DFT results

Calculations on the gas-phase dissociative electron attachment e⁻ + GeMe3(vinyl) → GeMe3 + C2H3⁻ with PBE0-D3(BJ)//ωB97X-D3(BJ) (remark: not checked against measurements) yield a minimum energy thermochemically required for the reaction at 0 K of 3.14 eV.